DFT results

r2SCAN meta-GGA predicts that BiCu₂Mg₂Sb (space group P4̄m2) has a calculated band gap of 0.00 eV.